{"formula": "SnO2", "sg": "P6222", "xc": "WC", "remark": "doubtful", "hole conductivity effective mass (directional harmonic mean) [m_0]": 6.625}
{"formula": "Sr2ZrTiO6", "sg": "P4mm", "xc": "PBEsol", "remark": "doubtful", "hole conductivity effective mass (directional harmonic mean) [m_0]": 1.321}